tetragonal Al3Ni2Nb (space group P4/mmm) by r2SCAN meta-GGA -> a-axis lattice constant 2.870 angstrom, c lattice constant 9.694 angstrom